According to harmonic transition-state theory on RPBE//rev-vdW-DF2, the reaction SiH2OC(CH3)(CHC(CH3)(O))* → acac* + SiH2* on Ru(10-15) (acac: acetylacetonate) (remark: only an estimate, as no saddle converged) has a log10(k$_{f}$/s⁻¹) at 200 °C of 13.0, a log10(k$_{f}$/s⁻¹) at 300 °C of 13.1, a log10(k$_{f}$/s⁻¹) at 400 °C of 13.1 and a log10 of the site-normalized backward rate constant in s⁻¹ at unit coverages, 300 °C of 6.9.

At the ωB97M-V//ωB97X-D3(BJ) level, the gas-phase dissociative ionization e⁻ + AlH(SiH3) → AlH⁺ + SiH3 + 2 e⁻ (remark: not checked against measurements) shows an E$_{th}$ (thermochemical, 0 K) of 9.59 eV.